First-principles data

We ran r2SCAN on a Se<sub>P</sub> center in OP<sub>2</sub>S<sub>3</sub>Sc<sub>6</sub> (space group P-1, #2) (1 out of 6) and found that its energy of substitution is 0.11 eV.
When a Ge<sub>Si</sub> center (next to 1 Ir, 4 Ni and 4 Pd) in IrNi<sub>2</sub>PdSi<sub>2</sub> (space group P4mm, #99) (1 out of 8) is calculated with PET-OMAD-S (machine-learned potential), the energy of substitution is 0.80 eV.
When a Cd<sub>In</sub> center in InN<sub>6</sub>Sc<sub>3</sub>Y<sub>2</sub> (space group Pmmm, #47) (1 out of 4) is calculated with rev-vdW-DF2 (remark: doubtful: it includes the strain energy of another functional's geometry), the energy of substitution is 0.97 eV.
When an In<sub>Sb</sub> center in Rh<sub>7</sub>Sb<sub>6</sub>Yb<sub>4</sub> (space group Im-3m, #229) (1 out of 24) is calculated with r2SCAN+rVV10 (remark: doubtful: it includes the strain energy of another functional's geometry), the energy of substitution is 0.60 eV.
We ran r2SCAN+rVV10 on a Te<sub>Ru</sub> center in 6H-perovskite Ba<sub>3</sub>CaO<sub>9</sub>Ru<sub>2</sub> (1 out of 4) (remark: not the ground state; doubtful: it includes the strain energy of another functional's geometry) and found that its energy of substitution is -0.72 eV.
When a S<sub>O</sub> center in AuFe<sub>3</sub>O (space group Cmcm, #63) (1 out of 6) is calculated with HSE06, the energy of substitution is 2.60 eV.
When Al substituting for Ge (next to 5 Ge, 2 Mo and 3 Ti) in TiMo2Ge6 (space group C222) (1 in 24) is calculated with LDA (remark: doubtful: it includes the strain energy of another functional's geometry), the energy of substitution is -0.46 eV.
When a Mo<sub>Ta</sub> center in BiK<sub>4</sub>O<sub>12</sub>Ta<sub>3</sub> (space group Im-3m, #229) (1 out of 6) is calculated with BEEF-vdW, the energy of substitution is 2.78 eV.
We ran HSE06 on a Ti<sub>Zr</sub> center in OY<sub>3</sub>Zr (space group R-3m, #166) (1 out of 7) (remark: doubtful: it includes the strain energy of another functional's geometry) and found that its energy of substitution is -1.62 eV.
When Lu substituting for Y in Y2ScGa9 (space group P4/mmm) (1 in 4) is calculated with SevenNet-l3i5 (machine-learned potential), the energy of substitution is 0.22 eV.
When a Ni<sub>Pt</sub> center in Au<sub>2</sub>Pt (space group I4/mmm, #139) (1 out of 9) is calculated with BLYP (remark: doubtful: it includes the strain energy of another functional's geometry), the energy of substitution is 0.29 eV.
When a C<sub>N</sub> center (next to 4 Hf, 1 Nb and 1 W) in HfN<sub>2</sub>Nb<sub>2</sub>W (space group P4mm, #99) (1 out of 8) is calculated with PET-OMat-S (machine-learned potential), the energy of substitution is 1.38 eV.